crystal  symmetry  system  experiment  theory  result
orthorhombic Na2CuBP2  Ibam, No. 72  -  -  r2SCAN+rVV10  D_calc 3.26 g/cc; decomposition energy (negative if stable) 235 meV/atom; atomisation energy per atom 3.53 eV per atom
orthorhombic Y3Pt4Al7  Immm, No. 71  -  -  r2SCAN  D_calc 7.98 g/cc; decomposition energy (negative if stable) 39 meV/atom; atomisation energy per atom 5.37 eV per atom; DOS(EF) 0.45 per eV per atom
monoclinic titanium monohydride  C2/m, No. 12  -  -  r2SCAN  D_calc 4.09 g/cc; atomisation energy per atom 3.88 eV per atom; DOS(EF) 0.563 per eV per atom
Ba3MgON2  P4/mmm  -  -  r2SCAN  D_calc 4.95 g/cc; decomposition energy (negative if stable) 154 meV/atom; atomisation energy per atom 4.03 eV per atom
VOBr  Pmmn  -  density = 4.53 g/cm³ (X-ray density)  r2SCAN+U  D_calc 4.32 g/cc; decomposition energy (negative if stable) -10 meV/atom
rhombohedral Cs3Al2F9  R3m, No. 160  -  -  r2SCAN  D_calc 4.06 g/cc; decomposition energy (negative if stable) 0 meV/atom; atomisation energy per atom 4.80 eV per atom
triclinic C2H5S2Cl9  P1, No. 1  -  -  r2SCAN+D3  D_calc 1.79 g/cc
rhombohedral Sr2CuO2Br  R-3m, No. 166  -  -  r2SCAN+rVV10  D_calc 4.43 g/cc; atomisation energy per atom 4.83 eV per atom
monoclinic Ta2S3  Pm, No. 6  -  -  r2SCAN+rVV10  D_calc 8.63 g/cc; atomisation energy per atom 6.37 eV per atom; DOS(EF) 0.39 per eV per atom
rhombohedral Rb3Fe4Cl12  R-3, No. 148  -  -  r2SCAN+U  D_calc 3.10 g/cc; decomposition energy (negative if stable) 53 meV/atom
triclinic NaCuMn2F8  P-1, No. 2  -  -  r2SCAN  D_calc 3.91 g/cc; decomposition energy (negative if stable) 9 meV/atom; atomisation energy per atom 4.20 eV per atom
orthorhombic Li2O3(O2)  Pmn2_1, No. 31  -  -  r2SCAN  D_calc 2.21 g/cc; decomposition energy (negative if stable) 120 meV/atom; atomisation energy per atom 3.24 eV per atom; DOS(EF) 0.20 per eV per atom
cubic KRuCl6  F-43m, No. 216  -  -  r2SCAN+rVV10  D_calc 2.64 g/cc; atomisation energy per atom 3.06 eV per atom
hexagonal Ti3Rh2Cd3  P-62m, No. 189  -  -  r2SCAN  D_calc 8.30 g/cc; decomposition energy (negative if stable) 33 meV/atom; atomisation energy per atom 3.94 eV per atom; DOS(EF) 0.61 per eV per atom
trigonal K3Bi4As3  P-3, No. 147  -  -  PBE  D_calc 4.62 g/cc; decomposition energy (negative if stable) 58 meV/atom; atomisation energy per atom 2.42 eV per atom
rhombohedral Pu2PTe  R-3m, No. 166  -  -  PBE  D_calc 9.92 g/cc; decomposition energy (negative if stable) 2 meV/atom; atomisation energy per atom 4.31 eV per atom; DOS(EF) 3.17 per eV per atom
monoclinic CaMg(AsO4)F  C2/c, No. 15  -  density = 3.7 g/cm³ (tilasite)  r2SCAN  D_calc 3.80 g/cc; decomposition energy (negative if stable) -30 meV/atom; atomisation energy per atom 5.09 eV per atom
triclinic Dy2CuGe4O12  P-1, No. 2  -  -  r2SCAN  D_calc 5.78 g/cc; decomposition energy (negative if stable) 24 meV/atom
yellow-phase rubidium tin iodide  -  -  -  r2SCAN+rVV10  D_calc 4.71 g/cc; decomposition energy (negative if stable) -15 meV/atom; atomisation energy per atom 2.76 eV per atom
trigonal Ta4Ir2B11  P-3m1, No. 164  no spin  -  PBE  D_calc 12.38 g/cc; atomisation energy per atom 7.30 eV per atom; DOS(EF) 0.20 per eV per atom
layered perovskite Rb2MgF4  -  -  -  r2SCAN  D_calc 3.98 g/cc; decomposition energy (negative if stable) -18 meV/atom; atomisation energy per atom 4.33 eV per atom
Pb2FeWO6  Pnma  -  -  r2SCAN+U+rVV10  D_calc 9.42 g/cc; decomposition energy (negative if stable) -9 meV/atom
cubic europium telluride  F-43m, No. 216  -  EuTe (phase not stated): density = 6.48 g/cm³ (298 K, cubic crystals)  r2SCAN+D3  D_calc 4.79 g/cc; decomposition energy (negative if stable) 412 meV/atom
hexagonal CsScS2  P6_3/mmc, No. 194  -  -  r2SCAN+rVV10  D_calc 3.95 g/cc; decomposition energy (negative if stable) -33 meV/atom; atomisation energy per atom 4.80 eV per atom